Simulation summary

## Sr6Ga2O [Fm-3m]
HSE06 results
remark: without LO-TO splitting
highest Γ-point phonon frequency: 266 cm^-1

## Fe5B2Pb [I4/mcm]
SevenNet-l3i5 (machine-learned potential) results
remark: without LO-TO splitting
highest Γ-point phonon frequency: 632 cm^-1